{"formula": "K4ZnW3O12", "sg": "P-1", "xc": "r2SCAN shifted to the HSE06 gap", "n (λ = 589 nm, E at 50° to a)": 1.75, "principal refractive index at 589 nm (axis inclined 15° to c)": 1.76, "refractive index at 589 nm in a direction 35° from the b axis": 1.77}
{"formula": "NaGdCr₂O₈", "sg": "I4̄m2", "xc": "r2SCAN shifted to the HSE06 gap", "refractive index at 589 nm (E ⊥ c)": 2.15, "refractive index for 589 nm light polarised parallel to the c-axis": 2.28}